Calculations on KCu2Cl4 in Fddd with r²SCAN+U+rVV10 yield a 3d-projected local density of states at the Fermi level per eV per copper atom of 1.50 and a 3p-projected local density of states at the Fermi level per eV per chlorine atom of 0.53.

Calculations on Ba2Ag3Sb5 in C2/c with r²SCAN+rVV10 yield a 5d-projected local density of states at the Fermi level per eV per barium atom of 0.24, a 4d-projected local density of states at the Fermi level per eV per silver atom of 0.085, a 5s-projected local density of states at the Fermi level per eV per antimony atom of 0.032 and a 5p-projected local density of states at the Fermi level per eV per antimony atom of 0.51.

Calculations on La4P2SeCl in P2/m with r²SCAN+rVV10 yield a 5d-projected local density of states at the Fermi level per eV per lanthanum atom of 0.63, a 4f-projected local density of states at the Fermi level per eV per lanthanum atom of 0.11, a 3p-projected local density of states at the Fermi level per eV per phosphorus atom of 0.049, a 4p-projected local density of states at the Fermi level per eV per selenium atom of 0.061 and a 3p-projected local density of states at the Fermi level per eV per chlorine atom of 0.037.

With r2SCAN, we obtain for Ta2Ni5 in Ibam a 5d-projected local density of states at the Fermi level per eV per tantalum atom of 1.15 and a 3d-projected local density of states at the Fermi level per eV per nickel atom of 0.68.

Calculations on NiCu6Au5 in Cmmm with r2SCAN yield a 3d-projected local density of states at the Fermi level per eV per nickel atom of 0.60, a 3d-projected local density of states at the Fermi level per eV per copper atom of 0.097 and a 5d-projected local density of states at the Fermi level per eV per gold atom of 0.063.

With r2SCAN, we obtain for Ta10Ge6B in P-31m a 5d-projected local density of states at the Fermi level per eV per tantalum atom of 0.52, a 4s-projected local density of states at the Fermi level per eV per germanium atom of 0.013, a 4p-projected local density of states at the Fermi level per eV per germanium atom of 0.086 and a 2p-projected local density of states at the Fermi level per eV per boron atom of 0.063.

Calculations on Hf2ZrNi2Pt2As4 in Pm with r2SCAN yield a 5d-projected local density of states at the Fermi level per eV per hafnium atom of 0.27, a 4d-projected local density of states at the Fermi level per eV per zirconium atom of 0.36, a 3d-projected local density of states at the Fermi level per eV per nickel atom of 0.33, a 5d-projected local density of states at the Fermi level per eV per platinum atom of 0.12, a 4s-projected local density of states at the Fermi level per eV per arsenic atom of 0.010 and a 4p-projected local density of states at the Fermi level per eV per arsenic atom of 0.10.

Calculations on Ni8In2Sb in C2/m with r2SCAN yield a 3d-projected local density of states at the Fermi level per eV per nickel atom of 0.91, a 5s-projected local density of states at the Fermi level per eV per indium atom of 0.062, a 5p-projected local density of states at the Fermi level per eV per indium atom of 0.28, a 5s-projected local density of states at the Fermi level per eV per antimony atom of 0.087 and a 5p-projected local density of states at the Fermi level per eV per antimony atom of 0.33.